Calculated properties

Ba2ScSbO6 (space group Fm-3m) by r²SCAN+rVV10 -> density 6.49 g/cm3, decomposition energy (negative if stable) -150 meV atom⁻¹, atomization energy per atom 5.90 eV/atom [experiment: Ba2ScSbO6 (tetragonal): density = 6.54 g/cm³]
BiCuO2 (space group P21/m) by rev-vdW-DF2 -> density 7.71 g/cm3, decomposition energy (negative if stable) 15 meV atom⁻¹